Relaxed structures from a DFT study of Ir(C2H4)2(acac) adsorbed on Ir(111) precovered with 2.5 acac per nm²

They can include metastable forms and reference structures, such as a clean host or a free molecule. Learned potentials proposed many of the starting structures, and made any amorphous part.

A slab (C29H43Ir151O10), relaxed in rev-vdW-DF2 with the first 100 atoms held:
233
Lattice="13.643 0 0 -6.8215 11.8152 0 0 0 32.5" pbc="T T F"
Ir 1.364 0.788 6
Ir 4.093 0.788 6
Ir 6.821 0.788 6
Ir 9.55 0.788 6
Ir 12.279 0.788 6
Ir 0 3.151 6
Ir 2.729 3.151 6
Ir 5.457 3.151 6
Ir 8.186 3.151 6
Ir 10.914 3.151 6
Ir -1.364 5.514 6
Ir 1.364 5.514 6
Ir 4.093 5.514 6
Ir 6.822 5.514 6
Ir 9.55 5.514 6
Ir -2.729 7.877 6
Ir 0 7.877 6
Ir 2.729 7.877 6
Ir 5.457 7.877 6
Ir 8.186 7.877 6
Ir -4.093 10.24 6
Ir -1.364 10.24 6
Ir 1.364 10.24 6
Ir 4.093 10.24 6
Ir 6.822 10.24 6
Ir 0 0 8.228
Ir 2.729 0 8.228
Ir 5.457 0 8.228
Ir 8.186 0 8.228
Ir 10.914 0 8.228
Ir -1.364 2.363 8.228
Ir 1.364 2.363 8.228
Ir 4.093 2.363 8.228
Ir 6.822 2.363 8.228
Ir 9.55 2.363 8.228
Ir -2.729 4.726 8.228
Ir 0 4.726 8.228
Ir 2.729 4.726 8.228
Ir 5.457 4.726 8.228
Ir 8.186 4.726 8.228
Ir -4.093 7.089 8.228
Ir -1.364 7.089 8.228
Ir 1.364 7.089 8.228
Ir 4.093 7.089 8.228
Ir 6.821 7.089 8.228
Ir -5.457 9.452 8.228
Ir -2.729 9.452 8.228
Ir 0 9.452 8.228
Ir 2.729 9.452 8.228
Ir 5.457 9.452 8.228
Ir 0 1.575 10.456
Ir 2.729 1.575 10.456
Ir 5.457 1.575 10.456
Ir 8.186 1.575 10.456
Ir 10.914 1.575 10.456
Ir -1.364 3.938 10.456
Ir 1.364 3.938 10.456
Ir 4.093 3.938 10.456
Ir 6.822 3.938 10.456
Ir 9.55 3.938 10.456
Ir -2.729 6.301 10.456
Ir 0 6.301 10.456
Ir 2.729 6.301 10.456
Ir 5.457 6.301 10.456
Ir 8.186 6.301 10.456
Ir -4.093 8.665 10.456
Ir -1.364 8.665 10.456
Ir 1.364 8.665 10.456
Ir 4.093 8.665 10.456
Ir 6.821 8.665 10.456
Ir -5.457 11.027 10.456
Ir -2.729 11.027 10.456
Ir 0 11.027 10.456
Ir 2.729 11.027 10.456
Ir 5.457 11.027 10.456
Ir 1.364 0.788 12.684
Ir 4.093 0.788 12.684
Ir 6.821 0.788 12.684
Ir 9.55 0.788 12.684
Ir 12.279 0.788 12.684
Ir 0 3.151 12.684
Ir 2.729 3.151 12.684
Ir 5.457 3.151 12.684
Ir 8.186 3.151 12.684
Ir 10.914 3.151 12.684
Ir -1.364 5.514 12.684
Ir 1.364 5.514 12.684
Ir 4.093 5.514 12.684
Ir 6.822 5.514 12.684
Ir 9.55 5.514 12.684
Ir -2.729 7.877 12.684
Ir 0 7.877 12.684
Ir 2.729 7.877 12.684
Ir 5.457 7.877 12.684
Ir 8.186 7.877 12.684
Ir -4.093 10.24 12.684
Ir -1.364 10.24 12.684
Ir 1.364 10.24 12.684
Ir 4.093 10.24 12.684
Ir 6.822 10.24 12.684
Ir 5.461 0.009 14.859
Ir 8.195 0.008 14.897
Ir 10.907 -0.001 14.935
Ir 1.367 2.359 14.898
Ir 4.093 2.365 14.907
Ir 6.828 2.379 14.932
Ir 9.543 2.36 14.892
Ir 12.268 2.353 14.875
Ir 0.01 4.728 14.895
Ir 5.459 4.714 14.943
Ir 8.195 4.723 14.943
Ir 10.906 4.736 14.899
Ir -1.367 7.099 14.882
Ir 1.372 7.091 14.904
Ir 4.104 7.068 14.929
Ir 9.555 7.07 14.913
Ir -2.733 9.448 14.883
Ir 5.456 9.441 14.93
Ir 8.173 9.44 14.903
Ir -0.002 9.453 14.903
Ir 2.718 9.46 14.913
Ir -4.107 11.813 14.901
Ir 6.822 11.792 14.909
Ir 2.731 4.72 14.964
Ir 6.832 7.078 14.963
Ir -0.04 1.562 17.032
Ir -1.347 3.917 17.013
Ir 0.013 6.277 17.023
Ir -4.086 8.664 17.028
Ir 4.067 8.658 17.046
Ir -2.718 11.042 17.032
Ir -0.017 11.046 17.043
Ir 5.464 1.544 17.067
Ir 8.161 1.548 17.149
Ir 2.716 1.559 17.136
Ir 1.349 3.92 17.125
Ir 4.081 3.922 17.126
Ir 9.602 3.967 17.069
Ir 5.451 6.304 17.136
Ir 8.227 6.329 17.146
Ir -1.384 8.745 17.118
Ir 1.349 8.654 17.119
Ir -5.441 11.032 17.121
Ir 2.713 11.018 17.122
Ir 5.454 11.051 17.118
Ir 10.909 1.626 17.184
Ir 6.828 3.94 17.185
Ir -2.628 6.323 17.216
Ir 2.685 6.346 17.183
Ir 6.814 8.696 17.202
O 9.897 3.594 19.03
O -0.276 6.349 19.028
C 10.162 2.228 19.102
H 3.589 9.194 19.15
C 8.768 1.533 19.184
O 1.017 3.476 19.229
C -1.643 6.763 19.154
C -1.823 8.25 19.166
O 2.52 11.041 19.247
O 5.427 10.952 19.236
C 2.647 1.678 19.253
O 4.14 3.57 19.259
C 6.899 4.204 19.297
O 8.475 6.015 19.289
O 5.413 6.093 19.252
H -2.886 8.487 19.309
C 6.77 8.945 19.322
O -5.154 10.643 19.294
Ir 1.513 7.425 19.586
H 2.648 0.682 19.71
C 1.451 2.415 19.745
C 3.822 2.437 19.732
H 4.239 7.549 19.738
C 8.074 9.537 19.748
C 8.845 0.232 19.819
H 8.127 2.18 19.792
H 6.81 3.243 19.817
H 6.635 7.984 19.842
C 3.454 8.295 19.772
H -2.595 10.672 19.826
C 8.086 4.955 19.852
C 5.875 5.12 19.892
C -1.01 9.188 19.899
C 5.834 9.961 19.889
H 2.312 4.857 20.003
H 12.018 2.592 20.077
H -0.953 11.325 20.053
C 11.125 1.976 20.245
H 11.425 0.922 20.294
H -2.124 4.984 20.267
O 0.182 9.013 20.281
C -1.627 10.498 20.319
C -2.225 6.074 20.36
H -3.284 6.329 20.434
C 2.33 5.757 20.602
H 8.94 7.83 20.682
H 0.254 0.99 20.767
H 5.603 2.116 20.927
C -4.864 8.896 20.909
C 0.812 1.912 21.007
C 4.516 1.963 20.982
H 3.312 6.04 20.97
C 2.71 8.457 20.965
H -3.913 9.388 21.134
H 4.304 0.907 21.172
H 10.667 2.277 21.21
C 8.586 4.662 21.25
H 0.26 5.605 21.203
H 2.237 9.409 21.186
C 8.421 0.078 21.257
H 9.677 4.612 21.253
C 1.182 6.172 21.332
H -1.71 6.424 21.276
H 0.122 2.655 21.424
C 5.566 5.07 21.37
C 5.546 9.967 21.368
H -1.755 10.488 21.417
H 1.037 10.96 21.394
H 4.512 4.816 21.521
H 7.817 0.933 21.587
H 8.194 3.707 21.621
H 4.591 10.47 21.565
H 1.58 1.645 21.75
H 4.14 2.545 21.842
H 5.733 6.066 21.815
H 2.975 7.864 21.849
H 8.133 8.939 21.802
H 5.521 8.95 21.781
H 9.322 0.036 21.894
H 6.175 4.333 21.9
H 8.279 5.466 21.941
H 6.344 10.53 21.888
H 1.274 6.713 22.278

A slab (C29H43Ir151O10), relaxed in rev-vdW-DF2 with the first 100 atoms held:
233
Lattice="13.643 0 0 -6.8215 11.8152 0 0 0 32.5" pbc="T T F"
Ir 1.364 0.788 6
Ir 4.093 0.788 6
Ir 6.821 0.788 6
Ir 9.55 0.788 6
Ir 12.279 0.788 6
Ir 0 3.151 6
Ir 2.729 3.151 6
Ir 5.457 3.151 6
Ir 8.186 3.151 6
Ir 10.914 3.151 6
Ir -1.364 5.514 6
Ir 1.364 5.514 6
Ir 4.093 5.514 6
Ir 6.822 5.514 6
Ir 9.55 5.514 6
Ir -2.729 7.877 6
Ir 0 7.877 6
Ir 2.729 7.877 6
Ir 5.457 7.877 6
Ir 8.186 7.877 6
Ir -4.093 10.24 6
Ir -1.364 10.24 6
Ir 1.364 10.24 6
Ir 4.093 10.24 6
Ir 6.822 10.24 6
Ir 0 0 8.228
Ir 2.729 0 8.228
Ir 5.457 0 8.228
Ir 8.186 0 8.228
Ir 10.914 0 8.228
Ir -1.364 2.363 8.228
Ir 1.364 2.363 8.228
Ir 4.093 2.363 8.228
Ir 6.822 2.363 8.228
Ir 9.55 2.363 8.228
Ir -2.729 4.726 8.228
Ir 0 4.726 8.228
Ir 2.729 4.726 8.228
Ir 5.457 4.726 8.228
Ir 8.186 4.726 8.228
Ir -4.093 7.089 8.228
Ir -1.364 7.089 8.228
Ir 1.364 7.089 8.228
Ir 4.093 7.089 8.228
Ir 6.821 7.089 8.228
Ir -5.457 9.452 8.228
Ir -2.729 9.452 8.228
Ir 0 9.452 8.228
Ir 2.729 9.452 8.228
Ir 5.457 9.452 8.228
Ir 0 1.575 10.456
Ir 2.729 1.575 10.456
Ir 5.457 1.575 10.456
Ir 8.186 1.575 10.456
Ir 10.914 1.575 10.456
Ir -1.364 3.938 10.456
Ir 1.364 3.938 10.456
Ir 4.093 3.938 10.456
Ir 6.822 3.938 10.456
Ir 9.55 3.938 10.456
Ir -2.729 6.301 10.456
Ir 0 6.301 10.456
Ir 2.729 6.301 10.456
Ir 5.457 6.301 10.456
Ir 8.186 6.301 10.456
Ir -4.093 8.665 10.456
Ir -1.364 8.665 10.456
Ir 1.364 8.665 10.456
Ir 4.093 8.665 10.456
Ir 6.821 8.665 10.456
Ir -5.457 11.027 10.456
Ir -2.729 11.027 10.456
Ir 0 11.027 10.456
Ir 2.729 11.027 10.456
Ir 5.457 11.027 10.456
Ir 1.364 0.788 12.684
Ir 4.093 0.788 12.684
Ir 6.821 0.788 12.684
Ir 9.55 0.788 12.684
Ir 12.279 0.788 12.684
Ir 0 3.151 12.684
Ir 2.729 3.151 12.684
Ir 5.457 3.151 12.684
Ir 8.186 3.151 12.684
Ir 10.914 3.151 12.684
Ir -1.364 5.514 12.684
Ir 1.364 5.514 12.684
Ir 4.093 5.514 12.684
Ir 6.822 5.514 12.684
Ir 9.55 5.514 12.684
Ir -2.729 7.877 12.684
Ir 0 7.877 12.684
Ir 2.729 7.877 12.684
Ir 5.457 7.877 12.684
Ir 8.186 7.877 12.684
Ir -4.093 10.24 12.684
Ir -1.364 10.24 12.684
Ir 1.364 10.24 12.684
Ir 4.093 10.24 12.684
Ir 6.822 10.24 12.684
Ir 5.461 0.006 14.941
Ir 10.916 -0.001 14.903
Ir 13.637 0.008 14.928
Ir -1.343 2.366 14.899
Ir 1.362 2.361 14.91
Ir 4.113 2.36 14.926
Ir 6.818 2.375 14.902
Ir 9.556 2.368 14.872
Ir -2.719 4.734 14.885
Ir 0.002 4.723 14.901
Ir 2.722 4.713 14.927
Ir 5.454 4.714 14.915
Ir 8.165 4.714 14.915
Ir -4.09 7.108 14.918
Ir -1.35 7.092 14.925
Ir 1.345 7.077 14.908
Ir 4.087 7.096 14.889
Ir 6.819 7.1 14.897
Ir 8.179 9.432 14.931
Ir -2.721 9.456 14.9
Ir -0.004 9.461 14.908
Ir 2.731 9.467 14.905
Ir 5.449 9.46 14.901
Ir -4.093 11.804 14.886
Ir 1.363 11.805 14.94
Ir 8.239 1.596 17.031
Ir 5.452 6.292 17.041
Ir -5.466 11.044 17.046
Ir 2.726 1.546 17.053
Ir -0.021 1.571 17.134
Ir 5.434 1.581 17.133
Ir 10.912 1.621 17.051
Ir 1.362 3.923 17.145
Ir 4.057 3.942 17.122
Ir 9.563 3.942 17.072
Ir -2.759 6.3 17.052
Ir -0.009 6.33 17.137
Ir 2.728 6.324 17.06
Ir 8.184 6.275 17.067
Ir 1.394 8.644 17.059
Ir 6.813 8.623 17.115
Ir -4.125 8.651 17.13
Ir -1.348 8.672 17.134
Ir 2.722 11.031 17.129
Ir 5.448 11.035 17.133
Ir -0.001 11.051 17.115
Ir -1.38 3.972 17.171
Ir 4.097 8.647 17.175
Ir -2.771 11.011 17.168
Ir 6.841 3.93 17.346
C -0.656 4.547 19.124
O -0.49 5.919 19.081
O 6.223 8.4 19.063
C 4.974 8.984 19.121
O -4.007 9.274 19.054
C -2.895 10.09 19.123
O 5.763 1.871 19.16
C 0.771 3.918 19.195
C -1.645 9.169 19.187
C 5.188 10.526 19.184
O 0.079 10.834 19.197
O 2.91 11.261 19.239
O 0.222 1.584 19.253
C 6.725 2.793 19.281
O 4.003 4.127 19.252
C 6.387 4.239 19.401
H 8.309 1.359 19.664
H -1.895 8.254 19.749
C -0.449 9.806 19.716
H 6.119 10.733 19.735
C 0.802 2.583 19.775
H 1.429 4.605 19.752
C 4.064 11.249 19.759
C 5.036 4.464 19.885
H 7.15 4.821 19.926
C 7.945 2.327 20.047
H 8.754 3.07 20.022
H 4.003 7.298 20.043
H -2.589 4.674 20.068
H -3.788 6.626 20.103
H -3.991 11.648 20.109
H 4.605 0.029 20.221
H 11.816 3.067 20.202
C -1.635 4.149 20.219
H 8.108 7.171 20.188
C 4.134 8.372 20.231
C -3.038 11.114 20.236
H 3.137 8.832 20.274
C 8.957 6.729 20.722
H 0.456 8.208 20.757
H 2.604 2.459 20.869
H 7.758 9.174 20.867
H 11.907 0.852 20.963
C 0.193 9.263 20.951
C 11.066 0.146 21.065
H 7.629 2.166 21.097
C 1.523 2.352 21.068
H -1.239 4.439 21.209
H 4.646 8.511 21.204
H 1.093 9.838 21.207
H -3.059 10.586 21.21
C 4.867 4.952 21.293
H 10.155 0.68 21.361
H 5.436 5.883 21.437
H 1.327 1.344 21.456
H 3.807 5.123 21.52
H 1.25 3.117 21.812
C 8.756 5.889 21.845
H -0.52 9.268 21.79
H 4.536 11.238 21.845
C 7.994 9.223 21.933
H 5.28 4.207 21.994
H 9.51 5.138 22.103
H 7.747 5.652 22.197
H 0.093 6.236 22.168
H -5.302 10.2 22.288
H 6.704 7.568 22.505
Ir -4.217 7.773 22.508
O -2.404 6.826 22.612
C 7.417 8.32 22.858
C -0.189 6.34 23.228
C -1.412 7.215 23.33
H -0.431 5.332 23.599
H 0.659 6.739 23.797
O -3.585 9.236 23.793
H 7.279 8.611 23.904
C -1.385 8.352 24.154
C -2.42 9.282 24.337
H -2.292 11.394 24.623
H -0.458 8.541 24.693
C -2.201 10.477 25.225
H -1.219 10.463 25.712
H -2.989 10.516 25.991

A slab (C29H43Ir151O10), relaxed in rev-vdW-DF2 with the first 100 atoms held:
233
Lattice="13.643 0 0 -6.8215 11.8152 0 0 0 32.5" pbc="T T F"
Ir 1.364 0.788 6
Ir 4.093 0.788 6
Ir 6.821 0.788 6
Ir 9.55 0.788 6
Ir 12.279 0.788 6
Ir 0 3.151 6
Ir 2.729 3.151 6
Ir 5.457 3.151 6
Ir 8.186 3.151 6
Ir 10.914 3.151 6
Ir -1.364 5.514 6
Ir 1.364 5.514 6
Ir 4.093 5.514 6
Ir 6.822 5.514 6
Ir 9.55 5.514 6
Ir -2.729 7.877 6
Ir 0 7.877 6
Ir 2.729 7.877 6
Ir 5.457 7.877 6
Ir 8.186 7.877 6
Ir -4.093 10.24 6
Ir -1.364 10.24 6
Ir 1.364 10.24 6
Ir 4.093 10.24 6
Ir 6.822 10.24 6
Ir 0 0 8.228
Ir 2.729 0 8.228
Ir 5.457 0 8.228
Ir 8.186 0 8.228
Ir 10.914 0 8.228
Ir -1.364 2.363 8.228
Ir 1.364 2.363 8.228
Ir 4.093 2.363 8.228
Ir 6.822 2.363 8.228
Ir 9.55 2.363 8.228
Ir -2.729 4.726 8.228
Ir 0 4.726 8.228
Ir 2.729 4.726 8.228
Ir 5.457 4.726 8.228
Ir 8.186 4.726 8.228
Ir -4.093 7.089 8.228
Ir -1.364 7.089 8.228
Ir 1.364 7.089 8.228
Ir 4.093 7.089 8.228
Ir 6.821 7.089 8.228
Ir -5.457 9.452 8.228
Ir -2.729 9.452 8.228
Ir 0 9.452 8.228
Ir 2.729 9.452 8.228
Ir 5.457 9.452 8.228
Ir 0 1.575 10.456
Ir 2.729 1.575 10.456
Ir 5.457 1.575 10.456
Ir 8.186 1.575 10.456
Ir 10.914 1.575 10.456
Ir -1.364 3.938 10.456
Ir 1.364 3.938 10.456
Ir 4.093 3.938 10.456
Ir 6.822 3.938 10.456
Ir 9.55 3.938 10.456
Ir -2.729 6.301 10.456
Ir 0 6.301 10.456
Ir 2.729 6.301 10.456
Ir 5.457 6.301 10.456
Ir 8.186 6.301 10.456
Ir -4.093 8.665 10.456
Ir -1.364 8.665 10.456
Ir 1.364 8.665 10.456
Ir 4.093 8.665 10.456
Ir 6.821 8.665 10.456
Ir -5.457 11.027 10.456
Ir -2.729 11.027 10.456
Ir 0 11.027 10.456
Ir 2.729 11.027 10.456
Ir 5.457 11.027 10.456
Ir 1.364 0.788 12.684
Ir 4.093 0.788 12.684
Ir 6.821 0.788 12.684
Ir 9.55 0.788 12.684
Ir 12.279 0.788 12.684
Ir 0 3.151 12.684
Ir 2.729 3.151 12.684
Ir 5.457 3.151 12.684
Ir 8.186 3.151 12.684
Ir 10.914 3.151 12.684
Ir -1.364 5.514 12.684
Ir 1.364 5.514 12.684
Ir 4.093 5.514 12.684
Ir 6.822 5.514 12.684
Ir 9.55 5.514 12.684
Ir -2.729 7.877 12.684
Ir 0 7.877 12.684
Ir 2.729 7.877 12.684
Ir 5.457 7.877 12.684
Ir 8.186 7.877 12.684
Ir -4.093 10.24 12.684
Ir -1.364 10.24 12.684
Ir 1.364 10.24 12.684
Ir 4.093 10.24 12.684
Ir 6.822 10.24 12.684
Ir 5.46 0.026 14.879
Ir 8.183 0.013 14.905
Ir 1.36 2.36 14.886
Ir 4.1 2.364 14.903
Ir 9.537 2.358 14.9
Ir 12.265 2.352 14.874
Ir 0.025 4.72 14.905
Ir 5.468 4.709 14.932
Ir 8.199 4.72 14.943
Ir 10.908 4.731 14.901
Ir -1.364 7.097 14.882
Ir 1.373 7.092 14.903
Ir 4.105 7.071 14.925
Ir 9.557 7.069 14.91
Ir -2.729 9.449 14.886
Ir 5.453 9.441 14.929
Ir 8.174 9.44 14.9
Ir -0.006 9.46 14.912
Ir 2.712 9.463 14.914
Ir -4.101 11.804 14.89
Ir 4.08 11.814 14.933
Ir 6.819 11.79 14.908
Ir 6.808 2.361 14.965
Ir 2.739 4.723 14.961
Ir 6.83 7.078 14.961
Ir -0.043 1.565 17.029
Ir -1.337 3.914 17.017
Ir 0.018 6.272 17.017
Ir -4.084 8.666 17.026
Ir 4.069 8.659 17.047
Ir -2.722 11.032 17.03
Ir 2.697 1.542 17.056
Ir 1.359 3.904 17.128
Ir 4.109 3.952 17.098
Ir 9.608 3.971 17.078
Ir 5.458 6.306 17.127
Ir 8.235 6.337 17.14
Ir -1.38 8.736 17.124
Ir 1.343 8.664 17.124
Ir -5.448 11.028 17.114
Ir 2.707 11.02 17.121
Ir 5.452 11.049 17.115
Ir -0.03 11.069 17.058
Ir 8.163 1.545 17.163
Ir 10.905 1.625 17.179
Ir 6.857 3.955 17.153
Ir -2.625 6.313 17.209
Ir 2.684 6.348 17.179
Ir 6.816 8.694 17.199
Ir 5.381 1.583 17.338
O 9.934 3.594 19.039
O -0.267 6.308 19.021
C 2.945 1.631 19.116
C 10.203 2.231 19.109
O 4.262 3.621 19.116
C -1.636 6.715 19.148
H 3.616 9.176 19.104
C 8.805 1.532 19.198
C 4.371 2.226 19.222
O 1.286 3.408 19.223
O 5.373 6.041 19.238
C -1.815 8.198 19.164
O 5.423 10.938 19.231
O 2.534 11.034 19.241
C 6.926 4.205 19.252
O 8.449 6.058 19.29
H -2.876 8.443 19.312
C 6.787 8.945 19.318
O -5.156 10.663 19.281
H 2.95 0.625 19.555
Ir 1.54 7.397 19.559
C 1.845 2.4 19.731
H 6.9 3.229 19.736
H 4.268 7.537 19.725
C 3.478 8.28 19.736
C 8.085 9.556 19.743
C 8.89 0.231 19.83
H 8.178 2.181 19.819
C 5.785 5.004 19.827
C 8.057 4.997 19.839
H 6.662 7.982 19.837
H -2.546 10.618 19.849
C -0.998 9.104 19.925
C 5.841 9.954 19.885
H 2.487 4.869 20.016
H -0.877 11.215 19.999
H 12.095 2.555 20.068
C 11.18 1.97 20.245
H 11.453 0.91 20.302
H -2.134 4.938 20.264
O 0.178 8.9 20.339
C -1.572 10.429 20.322
C -2.211 6.029 20.36
H -3.263 6.307 20.452
C 4.989 1.823 20.562
H 6.083 1.896 20.6
C 2.418 5.767 20.614
H 8.975 7.871 20.695
H 4.716 0.796 20.802
H 0.748 0.979 20.847
C 2.72 8.469 20.917
C -4.847 8.935 20.911
C 1.294 1.919 21.044
H 3.367 6.117 21.01
H 0.338 5.524 21.149
H -3.906 9.447 21.135
H 2.237 9.423 21.101
H 10.736 2.292 21.209
C 8.531 4.708 21.246
C 8.514 0.072 21.282
H 9.622 4.675 21.271
C 5.483 4.91 21.309
C 1.233 6.127 21.304
H -1.674 6.368 21.266
H 4.566 2.464 21.354
C 5.556 9.959 21.364
H -1.662 10.468 21.423
H 1.037 11.015 21.415
H 0.604 2.655 21.475
H 4.434 4.647 21.466
H 8.146 3.748 21.61
H 4.594 10.446 21.561
H 8.018 0.971 21.669
H 2.106 1.682 21.748
H 6.101 4.16 21.808
H 5.66 5.893 21.776
H 2.976 7.904 21.822
H 5.549 8.943 21.78
H 8.146 8.974 21.802
H 8.197 5.508 21.928
H 6.343 10.538 21.88
H 2.607 11.717 21.876
H 1.27 6.689 22.241

A slab (C29H43Ir151O10), relaxed in rev-vdW-DF2 with the first 100 atoms held:
233
Lattice="13.643 0 0 -6.8215 11.8152 0 0 0 32.5" pbc="T T F"
Ir 1.364 0.788 6
Ir 4.093 0.788 6
Ir 6.821 0.788 6
Ir 9.55 0.788 6
Ir 12.279 0.788 6
Ir 0 3.151 6
Ir 2.729 3.151 6
Ir 5.457 3.151 6
Ir 8.186 3.151 6
Ir 10.914 3.151 6
Ir -1.364 5.514 6
Ir 1.364 5.514 6
Ir 4.093 5.514 6
Ir 6.822 5.514 6
Ir 9.55 5.514 6
Ir -2.729 7.877 6
Ir 0 7.877 6
Ir 2.729 7.877 6
Ir 5.457 7.877 6
Ir 8.186 7.877 6
Ir -4.093 10.24 6
Ir -1.364 10.24 6
Ir 1.364 10.24 6
Ir 4.093 10.24 6
Ir 6.822 10.24 6
Ir 0 0 8.228
Ir 2.729 0 8.228
Ir 5.457 0 8.228
Ir 8.186 0 8.228
Ir 10.914 0 8.228
Ir -1.364 2.363 8.228
Ir 1.364 2.363 8.228
Ir 4.093 2.363 8.228
Ir 6.822 2.363 8.228
Ir 9.55 2.363 8.228
Ir -2.729 4.726 8.228
Ir 0 4.726 8.228
Ir 2.729 4.726 8.228
Ir 5.457 4.726 8.228
Ir 8.186 4.726 8.228
Ir -4.093 7.089 8.228
Ir -1.364 7.089 8.228
Ir 1.364 7.089 8.228
Ir 4.093 7.089 8.228
Ir 6.821 7.089 8.228
Ir -5.457 9.452 8.228
Ir -2.729 9.452 8.228
Ir 0 9.452 8.228
Ir 2.729 9.452 8.228
Ir 5.457 9.452 8.228
Ir 0 1.575 10.456
Ir 2.729 1.575 10.456
Ir 5.457 1.575 10.456
Ir 8.186 1.575 10.456
Ir 10.914 1.575 10.456
Ir -1.364 3.938 10.456
Ir 1.364 3.938 10.456
Ir 4.093 3.938 10.456
Ir 6.822 3.938 10.456
Ir 9.55 3.938 10.456
Ir -2.729 6.301 10.456
Ir 0 6.301 10.456
Ir 2.729 6.301 10.456
Ir 5.457 6.301 10.456
Ir 8.186 6.301 10.456
Ir -4.093 8.665 10.456
Ir -1.364 8.665 10.456
Ir 1.364 8.665 10.456
Ir 4.093 8.665 10.456
Ir 6.821 8.665 10.456
Ir -5.457 11.027 10.456
Ir -2.729 11.027 10.456
Ir 0 11.027 10.456
Ir 2.729 11.027 10.456
Ir 5.457 11.027 10.456
Ir 1.364 0.788 12.684
Ir 4.093 0.788 12.684
Ir 6.821 0.788 12.684
Ir 9.55 0.788 12.684
Ir 12.279 0.788 12.684
Ir 0 3.151 12.684
Ir 2.729 3.151 12.684
Ir 5.457 3.151 12.684
Ir 8.186 3.151 12.684
Ir 10.914 3.151 12.684
Ir -1.364 5.514 12.684
Ir 1.364 5.514 12.684
Ir 4.093 5.514 12.684
Ir 6.822 5.514 12.684
Ir 9.55 5.514 12.684
Ir -2.729 7.877 12.684
Ir 0 7.877 12.684
Ir 2.729 7.877 12.684
Ir 5.457 7.877 12.684
Ir 8.186 7.877 12.684
Ir -4.093 10.24 12.684
Ir -1.364 10.24 12.684
Ir 1.364 10.24 12.684
Ir 4.093 10.24 12.684
Ir 6.822 10.24 12.684
Ir 5.467 0.003 14.944
Ir 13.634 0.009 14.932
Ir -1.345 2.368 14.907
Ir 1.364 2.363 14.901
Ir 4.119 2.361 14.923
Ir 6.822 2.372 14.908
Ir 9.555 2.37 14.867
Ir -2.721 4.736 14.887
Ir 0 4.726 14.901
Ir 2.723 4.715 14.918
Ir 5.456 4.715 14.925
Ir 8.164 4.715 14.92
Ir -4.091 7.108 14.918
Ir -1.353 7.095 14.926
Ir 1.344 7.096 14.931
Ir 4.085 7.098 14.891
Ir 6.818 7.085 14.874
Ir -5.447 9.442 14.903
Ir -2.717 9.457 14.896
Ir 0.01 9.454 14.94
Ir 2.73 9.46 14.904
Ir 5.447 9.464 14.905
Ir -4.083 11.809 14.883
Ir 1.363 11.807 14.933
Ir 4.097 11.813 14.908
Ir 2.73 1.549 17.048
Ir 8.244 1.594 17.038
Ir 2.737 6.289 17.038
Ir -5.458 11.037 17.039
Ir -0.014 1.577 17.128
Ir 5.438 1.583 17.134
Ir 10.902 1.627 17.06
Ir 1.36 3.924 17.137
Ir 4.062 3.942 17.119
Ir 9.559 3.949 17.072
Ir -2.767 6.305 17.053
Ir -0.033 6.316 17.123
Ir 5.458 6.333 17.066
Ir 8.16 6.298 17.073
Ir 1.372 8.635 17.106
Ir 6.792 8.64 17.063
Ir -4.154 8.653 17.133
Ir -1.376 8.678 17.134
Ir 5.482 11.008 17.114
Ir 0.012 11.053 17.115
Ir -1.389 3.966 17.181
Ir 4.079 8.641 17.192
Ir -2.778 11.011 17.168
Ir 2.766 11.078 17.152
Ir 6.836 3.942 17.356
C -0.651 4.556 19.129
O -0.493 5.927 19.07
O 1.901 8.515 19.06
C 3.194 9 19.122
O -4.019 9.258 19.06
C -2.929 10.098 19.122
O 0.261 1.599 19.231
O 5.769 1.867 19.162
C 0.781 3.937 19.186
O 3.989 4.113 19.245
C -1.646 9.198 19.178
C 3.1 10.564 19.192
O 0.043 10.894 19.205
O 5.42 11.14 19.207
C 6.722 2.798 19.285
C 6.371 4.239 19.41
H 8.326 1.389 19.651
H 1.436 4.628 19.74
C 0.817 2.6 19.765
H -1.88 8.29 19.76
C -0.537 9.932 19.781
H 2.204 10.828 19.773
C 4.298 11.151 19.782
C 5.015 4.448 19.888
H 7.127 4.823 19.943
H 8.745 3.094 20.041
C 7.946 2.341 20.056
H -2.576 4.661 20.096
H 8.079 7.139 20.1
H 3.928 7.229 20.07
H -4.067 11.649 20.062
H 4.522 0.058 20.225
C -1.606 4.167 20.247
H -3.804 6.651 20.154
C 3.953 8.313 20.246
C -3.11 11.13 20.223
H -1.766 3.078 20.271
H 5.002 8.641 20.295
C 8.903 6.756 20.715
H 7.614 9.169 20.662
H 2.6 2.47 20.89
H 10.424 0.826 21.128
H 7.628 2.16 21.101
C 1.515 2.371 21.072
H 0.339 8.597 21.146
H -1.199 4.5 21.221
H 3.46 8.522 21.216
C -0.111 9.604 21.173
H -3.157 10.615 21.202
C 4.251 11.748 21.156
C 4.827 4.91 21.304
H 12.078 0.221 21.485
H 1.305 1.366 21.458
H 3.763 5.064 21.522
H 5.379 5.846 21.473
H 0.63 10.326 21.542
C 7.784 9.27 21.737
H 1.234 3.141 21.807
H -0.98 9.568 21.845
C 8.653 5.964 21.862
H 3.799 11.043 21.87
H 5.244 4.159 21.996
H -5.563 10.276 22.052
H 9.413 5.251 22.203
H 7.633 5.71 22.163
H 6.508 7.609 22.334
H -0.062 6.503 22.412
Ir -4.42 7.899 22.466
O -2.587 7.02 22.701
C 7.183 8.4 22.679
C -0.401 6.623 23.453
C -1.655 7.457 23.469
H 6.978 8.747 23.698
O -3.913 9.423 23.737
H -0.628 5.617 23.836
H 0.404 7.064 24.054
C -1.719 8.611 24.268
C -2.789 9.514 24.357
H -2.725 11.636 24.589
H -0.834 8.843 24.86
C -2.66 10.739 25.224
H -1.717 10.76 25.781
H -3.503 10.781 25.928
